Ba:HfO2 in the non-polar Pbcn phase, with Ba on 3.12% of cation sites and compensating V_O on 1.56% of O sites, clamped to the polar phase's (111) plane at +3% biaxial strain, in its own lowest orientation, one quasi-random Hf31BaO63 cell
functional: r2SCAN+rVV10
mean qB(Ba): 1.55 e
mean qB(Hf): 2.73 e
mean qB(O): -1.37 e